Simulation summary

- Co₄Si₂BP (P1): DFT-r2SCAN total magnetic moment per atom 0.00 Bohr magnetons per atom
- VNi₁₂CuZn₂ (P4/mmm): DFT-r2SCAN modulus of rigidity (G) 93 GPa, elastic modulus 242 GPa